| formula | space group | system | functional | remark | surface energy [J/m2] |
|---|---|---|---|---|---|
| TiMnRuAl | F-43m | (110) face, film 8.4 angstroms in thickness | PET-OMat-S (machine-learned potential) | - | 2.11 |
| Ge4S2SeTe | R3m | (11-20) face, film 7.8 angstroms in thickness | r²SCAN | - | 0.18 |
| LaCo2Ga5 | Immm | (010) surface, 13.7 Å film | HSE03 | doubtful: it includes the strain energy of another functional's geometry | 1.32 |
| FePt2Au | R-3m | (11-20) surface, 6.9 Å film | GGA-PBEsol | - | 2.03 |
| AlB2-type YB2 | - | (10-11) face, film 11.4 angstroms in thickness | HSE12 | doubtful: it includes the strain energy of another functional's geometry | 1.92 |
| MgAuSb | F-43m | (110) face, film 13.7 angstroms in thickness | HSE | doubtful: it includes the strain energy of another functional's geometry | 0.65 |
| AuAg | P-3m1 | (10-11) surface, 9.6 Å film | PBEsol+D3(BJ) | doubtful: it includes the strain energy of another functional's geometry | 1.81 |
| InAlAsSb | Pmn21 | (100) face, film 19.5 angstroms in thickness | HSE12 | doubtful: it includes the strain energy of another functional's geometry | 0.53 |
| SrCa5Se6 | C2/m | (010) face, film 6.3 angstroms in thickness | PET-OMat-S+D3(BJ) (machine-learned potential) | - | 1.10 |
| Hf4NiSn | P4/mcc | (101) face, film 6.3 angstroms in thickness | vdW-DF3-opt2 | doubtful: it includes the strain energy of another functional's geometry | 1.79 |
| vacancy-ordered double perovskite Cs2HfBr6 | Fm-3m | (111) face, film 6.2 angstroms in thickness | r2SCAN+rVV10+SOC | - | 0.15 |
| PdZn3 | I4/mmm | (100) surface, 7.4 Å film | HSE | doubtful: it includes the strain energy of another functional's geometry | 1.28 |
| orthorhombic-I HfO2 | Pbca | (010) surface, 5.0 Å film | HSE | - | 1.77 |
| HfMnIr2 | Fm-3m | (110) face, film 4.4 angstroms in thickness | HSE | doubtful: it includes the strain energy of another functional's geometry | 2.16 |
| Sr2AuN | R3m | (11-20) face, film 5.7 angstroms in thickness | optB88-vdW | doubtful: it includes the strain energy of another functional's geometry | 1.07 |
| BeHg2Te3 | Cmc21 | (100) face, film 6.5 angstroms in thickness | GAM | doubtful: it includes the strain energy of another functional's geometry | 0.08 |